| Compound | System | Method | Remark | Zn 2p binding energy relative to the average for zinc in the defect-free film [eV] |
|---|---|---|---|---|
| amorphous InGaZnO4 (cooled at 270 K/ps) | Zn atom (neighbours O at 1.91, 1.95 and 2.00 Å; H at 1.69 Å; nearest metal Zn at 3.02 Å; 1.69 Å from the defect) at an O vacancy holding one H (charge -1; as H on metal; the missing O was bonded to 2 In and 2 Zn; nearest metals Zn at 1.7 Å, Zn at 1.9 Å, In at 2.7 Å, In at 2.7 Å and Ga at 3.2 Å) | r2SCAN ΔSCF | not checked against measurements; a learned potential made the glass; metals trap two of the electrons, and in HSE06 such forms are almost never as stable as charge +1; includes a lasting rearrangement of the glass; without the cell's charged background, about 0.2 eV higher per unit of positive charge | 0.08 |
| In-Zn-O in the amorphous phase (In:Zn at. ratio 1:3) | Zn atom (neighbours O at 1.94, 1.96, 1.98 and 2.02 Å; nearest metal Zn at 2.92 Å), pristine structure from quench run 2 | r2SCAN ΔSCF | not checked against measurements; a learned potential made the glass | 0.12 |